First-principles data

- low-cristobalite SiO₂(101) (single-silanol coverage: 4.9 nm⁻²), band of the Mo-N stretch of N bonded to C and Mo (mixed with the rock of CH3 bonded to C; C-N stretch of N bonded to C and Mo; one mode per cell) at the reacting site after the step O-H* + Mo(NtBu)2(NMe2)2 → O-Mo(NtBu)2(NMe2)* + HNMe2, supercell cross-section 1.6 nm²: rev-vdW-DF2 (remark: the product may have lower forms) average length of the stretching bonds 1.787 angstrom
- otherwise H-covered Si(111), band of the Si-Si stretch of SiH3 bonded to Si (mixed with the motion of the slab's own bonds; one mode per cell) at the reacting site after the step SiH4(g) → SiH3* + H* (at two neighbouring top atoms (bare Si and bare Si)), 1.2 nm² cell: PBEsol (remark: the product may have lower forms) average length of the stretching bonds 2.342 angstrom